First-principles data

PtS4Sc2 [Cmmm, orthorhombic] / r2SCAN+rVV10 / formation enthalpy: -1.56 eV per atom
C4Ga5 [P-1, triclinic] / r²SCAN / formation enthalpy: 0.04 eV per atom
GeNiO6W [P2_1/c, monoclinic] / r2SCAN+U / formation enthalpy: -1.84 eV per atom
AlAu6Si [Pmc2_1, orthorhombic] / r²SCAN / formation enthalpy: -0.10 eV per atom